Calculated properties

PET-MAD-S 1.6 (machine-learned potential) predicts that tetragonal Ti2SiC (P4/mmm, #123) (remark: doubtful: the cell and its end members may not have kept one structure) has an energy of mixing from TiC and TiSi in the Fm-3m structure of 418.5 meV/atom. PET-MAD-S 1.6 (machine-learned potential) predicts that cubic Ti4Si3C (Pm-3m, #221) (remark: doubtful: the cell and its end members may not have kept one structure) has an energy of mixing from TiC and TiSi in the Fm-3m structure of 291.8 meV/atom.